Calculated properties

PBE0@PBE predicts that a neutral S-on-Se antisite defect (site 1 of 2) in monoclinic Ge4SSe2Te [Pm] (32-atom cell) has a calculated widest DOS gap near the Fermi level EF of 1.587 eV and a calculated energy separation between the highest filled and lowest empty states of 1.587 eV.